{"compound": "Fr2RbRuF6", "space_group": "Fm-3m", "method": "r²SCAN", "μ_0M [T]": 0.057}
{"compound": "RhCo2Fe3", "space_group": "P4/mmm, #123", "method": "r²SCAN", "C11 [GPa]": 294, "C12 [GPa]": 152, "C13 [GPa]": 158, "C33 [GPa]": 294, "C44 [GPa]": 138, "C66 [GPa]": 135}
{"compound": "Pt2CaBa2", "space_group": "Immm, #71", "method": "r²SCAN", "ρλ product along the least favorable axis [×10⁻¹⁶ Ω m²]": 34.1}
{"compound": "C12H9F3N2Si", "space_group": "P-1, #2", "method": "r2SCAN+SOC", "spin-splitting energy ΔE (VB) [meV]": 0.00, "linear spin-splitting coefficient for holes [eV Å]": 0.00, "CB spin splitting [meV]": 0.00, "spin-splitting parameter α of the conduction band [eV Å]": 0.00}
{"compound": "BiPtMg", "space_group": "F-43m, #216", "method": "r²SCAN", "real part of the dielectric function at 633 nm": 1.7, "ε″(633 nm)": 7.3}
{"compound": "C10H8ClCuN2S", "space_group": "P-1", "method": "HSE", "theoretical VBM–CBM gap [eV]": 2.38}
{"compound": "SnZr6Te", "space_group": "Pm-3, #200", "system": "Mössbauer signal from 119Sn nuclei", "method": "r²SCAN", "isomeric shift of Sn referred to CaSnO3 or SnO2 [mm/s]": 1.47, "ΔE_Q(Sn) [mm/s]": 0.00}
{"compound": "Zn4PtIrLa2", "space_group": "Amm2, #38", "method": "r²SCAN", "remark": "metallic, and in good metals electrons carry most of the heat", "bulk/shear modulus ratio": 3.26, "P-wave velocity V_P [km/s]": 3.36, "sound velocity v_T (shear mode) [km/s]": 1.57, "v_m [km/s]": 1.77, "characteristic Debye temperature Θ [K]": 194, "κ_min [W m⁻¹ K⁻¹]": 0.49}
{"compound": "Mo3V5", "space_group": "P4/mmm, #123", "method": "r²SCAN", "minimum vanadium–molybdenum bond distance d_min [angstrom]": 2.62}
{"compound": "CuPt3Pd2", "space_group": "C2/c, #15", "method": "r²SCAN", "average volume per atom [Å³/atom]": 14.6}
{"compound": "C4H14Br2N2NiO6", "space_group": "P21/c, #14", "method": "r2SCAN+U+rVV10", "average Bader volume per N atom [Å3]": 12.6, "average Bader volume per H atom [Å3]": 3.3, "average Bader volume per Ni atom [Å3]": 8.9, "average Bader volume per C atom [Å3]": 6.5, "average Bader volume per O atom [Å3]": 15.6, "average Bader volume per Br atom [Å3]": 38.9}
{"compound": "V6WAl2", "space_group": "P-31m", "method": "r²SCAN", "principal EFG component V_zz at the V site [×10²¹ V/m²]": 2.66, "asymmetry parameter η of the V EFG tensor": 0.59, "magnitude of e²qQ/h at the V site [MHz]": 3.35, "frequency of the uppermost V NQR line [MHz]": 0.692, "principal EFG component V_zz at the W site [×10²¹ V/m²]": -1.41, "asymmetry parameter η of the W EFG tensor": 0.00}
{"compound": "Ga3IrSc4", "space_group": "Pmm2, #25", "method": "r²SCAN", "C44 [GPa]": 65.2, "C55 [GPa]": 27.0, "C66 [GPa]": 92.7}
{"compound": "C11H10N2O6", "space_group": "P-1, #2", "method": "r2SCAN+rVV10", "average volume per atom [Å³/atom]": 9.1}
{"compound": "Na2Pa2ZrSe6", "space_group": "C2/m", "method": "r2SCAN+rVV10", "net spin moment [μB per atom]": 0.00}
{"compound": "PdTa2Hf2", "space_group": "I4/mmm, #139", "method": "r²SCAN", "formation energy from the elements [eV atom⁻¹]": -0.29}
{"compound": "AgMgCa2N", "space_group": "P4/mmm, #123", "method": "r²SCAN", "ρλ product along the least favorable axis [×10⁻¹⁶ Ω m²]": 27.4}
{"compound": "Co4TiZr2As4", "space_group": "Pm, #6", "method": "r²SCAN", "largest magnetic moment from the spin density integrated over an atomic sphere [μ_B]": 1.16}
{"compound": "Y2Rh6BC", "space_group": "Fm-3m", "method": "r²SCAN", "unscreened intraband plasma energy [eV]": 3.07, "lowest plasmon energy [eV]": 12.58, "absorptance averaged over the solar spectrum in the opaque limit [%]": 47, "fraction of daylight transmitted by a 10-nm-thick film [%]": 16, "average interband ε₂ between 800 and 2500 nm": 14}
{"compound": "NbMn2Se6", "space_group": "C2/m, #12", "method": "r2SCAN+rVV10", "net spin moment [μB per atom]": 0.76}
{"compound": "Cu2PdF8", "space_group": "C2/m", "method": "r2SCAN+rVV10", "theoretical minimum vertical gap between the valence and conduction bands [eV]": 1.14}
{"compound": "Cu5Sc4Sr", "space_group": "P4/mmm, #123", "method": "r²SCAN", "average Sr Bader charge [e]": 1.16, "average Sc Bader charge [e]": 1.49, "average Cu Bader charge [e]": -1.42}
{"compound": "Bi4Au4Ba3", "space_group": "Immm, #71", "method": "r2SCAN+rVV10", "average Bader volume per Ba atom [Å3]": 29.1, "average Bader volume per Au atom [Å3]": 30.2, "average Bader volume per Bi atom [Å3]": 33.7}
{"compound": "Sn2YNaCl8", "space_group": "P2/m, #10", "method": "r2SCAN+rVV10 shifted to the HSE06 gap", "principal refractive index at 589 nm (36° from a)": 1.99, "index of refraction along b at a wavelength of 589 nm": 2.00, "n (λ = 589 nm, E at 37° to c)": 2.01}
{"compound": "VNi14Sb", "space_group": "P4/mmm", "method": "r²SCAN", "theoretical band gap with SOC [eV]": 0.00}
{"compound": "Ru2NbAl", "space_group": "P4/mmm", "method": "r²SCAN", "principal EFG component V_zz at the Ru site [×10²¹ V/m²]": -4.15, "asymmetry parameter η of the Ru EFG tensor": 0.00, "magnitude of e²qQ/h at the Ru site [MHz]": 46.2, "frequency of the uppermost Ru NQR line [MHz]": 13.9, "principal EFG component V_zz at the Nb site [×10²¹ V/m²]": 3.31, "asymmetry parameter η of the Nb EFG tensor": 0.00}
{"compound": "InPd3Sr2As4", "space_group": "P-4m2, #115", "method": "r²SCAN", "N_4d(E_F) of Sr in states/(eV·Sr atom)": 0.18, "N_4d(E_F) of Pd in states/(eV·Pd atom)": 0.43, "N_5s(E_F) of In in states/(eV·In atom)": 0.13, "N_5p(E_F) of In in states/(eV·In atom)": 0.12, "N_4s(E_F) of As in states/(eV·As atom)": 0.053, "N_4p(E_F) of As in states/(eV·As atom)": 0.51}
{"compound": "C26H36N4O8Zn", "space_group": "P-1", "method": "r2SCAN+rVV10", "electron effective mass at 13° from the b axis [m0]": 9.8, "electron m* at 8° relative to [10−1] [m0]": 22}
{"compound": "AgIrBr4", "space_group": "C2/m", "method": "HSE", "theoretical VBM–CBM gap [eV]": 1.87}
{"compound": "InMn2CrN", "space_group": "P4/mmm, #123", "method": "r²SCAN", "average Cr Bader charge [e]": 0.77, "average Mn Bader charge [e]": 0.71, "average In Bader charge [e]": -0.50, "average N Bader charge [e]": -1.69}
{"compound": "Fr2OHBr", "space_group": "P21/m, #11", "method": "r2SCAN+rVV10", "formation energy from the elements [eV atom⁻¹]": -1.62}
{"compound": "InCs3Sb2", "space_group": "Ibam, #72", "method": "r2SCAN+rVV10", "average volume per atom [Å³/atom]": 46.0}